{"formula": "YInBi2", "sg": "P4/mmm, no. 123", "case": "(110) surface plane, 11.8 Å thick film", "xc": "DFT (PBEsol)", "specific surface energy [J m⁻²]": 0.52}
{"formula": "MgZr3Pt2PdIn2", "sg": "Amm2, no. 38", "case": "(010) surface plane, 19.6 Å thick film", "xc": "v2-sregTM", "electronic DOS in a window of about ±0.2 eV centered on the Fermi energy [states/eV per atom]": 0.720}
{"formula": "Sc2RuPd", "sg": "P4/mmm, no. 123", "case": "(110) surface plane, 6.8 Å thick film", "xc": "DFT (PBEsol)", "specific surface energy [J m⁻²]": 1.89}
{"formula": "InAl4PAs4", "sg": "Cm, no. 8", "case": "point defect Si_P, substitution level 1/5", "xc": "HSE06 hybrid DFT", "remark": "doubtful: it includes the strain energy of another functional's geometry", "ΔE_sub [eV]": 2.72}